crystal	space group	system	method	remark	result
CrRu$_{2}$Co	#123	neutral cobalt vacancy (V$_{\mathrm{Co}}$), calculated in a cell of 32 atoms	r2SCAN meta-GGA	doubtful	mean outward shift of the defect site's first shell of neighbours -0.011 Å; largest shift of a host atom 0.027 Å
scheelite-type KTcO$_{4}$	-	(001) facet, d$_{slab}$ = 6.3 Å	HSE06 hybrid DFT	-	calculated smallest direct gap 4.893 eV
La2CuSi2	C2/m	Ga substituting for Si (3-fold site), 1 in 12	DFT (PBEsol)	-	substitution energy 0.56 eV
Sr$_{2}$BiF$_{2}$	-	film, in (101) orientation,, approximately 8 Å thick, indexed in the ordered unit cell, with Cl on the outermost F sites	DFT-LDA	-	work function 3.11 eV
NbCo$_{4}$Al	#216	cadmium on the aluminum site (Cd$_{\mathrm{Al}}$), 1 in every 4 substituted	PBEsol+DMFT	-	largest lasting moment of a d shell in the paramagnet 0.326 μB; largest instantaneous moment of a d shell 1.759 μB
In$_{4}$GaTe$_{5}$	#71	(100) facet, d$_{slab}$ = 8.6 Å	MS1	doubtful: it includes the strain energy of another functional's geometry	surface energy 0.30 J/m²
RbKAuP	Amm2	-	HSE06 hybrid DFT	-	lattice constant a 6.402 Å; lattice constant b 10.11 Å; lattice constant c 7.501 Å
SrZrN$_{2}$	#74	-	DFT (PBEsol)	-	formation energy -1.22 eV per atom
CaPb$_{3}$O$_{2}$Po$_{2}$	#74	-	r2SCAN meta-GGA	-	energy of mixing from Pb2OPo and Ca2OPo in the P4/nmm structure 71.21 meV/atom
In$_{5}$Ga$_{2}$PSb$_{6}$	#160	-	DFT-LDA	-	formation energy -0.10 eV per atom
VCo$_{3}$Si$_{5}$	#119	neutral oxygen interstitial defect (O$_{\mathrm{i}}$), calculated in a cell of 36 atoms	r2SCAN meta-GGA	-	largest shift of a host atom 0.404 Å
Pd$_{8}$Cu$_{3}$	#12	-	MEAM (force field)	-	bulk modulus 185 GPa
W$_{2}$Mo$_{2}$S$_{2}$Te$_{5}$Se	#8	-	HSE06+D3(BJ)	-	calculated band gap 1.23 eV
Zn$_{2}$SeTe	#160	neutral tellurium vacancy (V$_{\mathrm{Te}}$) (site 1 of 4), 48-atom host supercell, chemical potentials taken from the elemental phases	r2SCAN+SOC	doubtful: it includes the strain energy of another functional's geometry	formation energy 3.38 eV
Rb$_{2}$Mg$_{3}$GeP$_{4}$	#21	sulfur on the phosphorus site (S$_{\mathrm{P}}$), 1 in every 16 substituted	DFT (PBEsol)	doubtful: the cell isn't fully relaxed	net spin moment of the cell 0.976 μB; largest spin moment on one atom 0.154 μB
MgCd$_{2}$ZnSe$_{4}$	#156	-	DFT (PBEsol)	-	formation energy -0.74 eV per atom
HfZr$_{5}$MnZn$_{5}$	#44	-	HSE06 hybrid DFT	doubtful: it includes the strain energy of another functional's geometry	formation energy -0.14 eV per atom
BaPt2	Fd-3m	Cu substituting for Pt, 1 in 16	r2SCAN meta-GGA	-	density of states within about 0.4 eV of the Fermi level 0.427 states/eV per atom
Mg$_{3}$Cd$_{3}$SSe$_{5}$	#8	-	GW (G0W0 from r2SCAN)	-	calculated widest gap near the Fermi level 2.680 eV; calculated gap between filled and empty levels 2.680 eV
Nb$_{3}$Si$_{2}$	#127	cadmium on the niobium site (Cd$_{\mathrm{Nb}}$) (4-fold site), 1 in every 18 substituted	HSE06 hybrid DFT	-	substitution energy 1.66 eV
ZrTi2Nb6	C2/m	-	DFT (PBEsol)	-	calculated band gap 0.00 eV
K$_{2}$PtH$_{4}$	#136	(100) facet, d$_{slab}$ = 8.3 Å	HSE06 hybrid DFT	-	surface energy 0.22 J/m²
YGeS	#129	(100) facet, d$_{slab}$ = 11.2 Å	DFT-LDA	-	work function 4.48 eV
Pt$_{2}$B	#194	iron on the platinum site (Fe$_{\mathrm{Pt}}$), 1 in every 16 substituted	BLYP	doubtful: it includes the strain energy of another functional's geometry	substitution energy 0.16 eV